DFT (r2SCAN) run on Ta₅Si₃N (space group P6₃/mcm) finished: net magnetic moment = 0.00 μB/atom
DFT (r2SCAN) run on D019 Ti₃In (space group P6₃/mmc) finished: bulk modulus = 116 GPa
DFT (r2SCAN) run on δ-strontium metasilicate, B interstitial (Bᵢ) (remark: with the framework broken) finished: binding energy of one added B atom = -3.70 eV
r2SCAN+rVV10 run on LaCu₄Zn₂ (space group I4/mmm) finished: formation energy = -0.20 eV/atom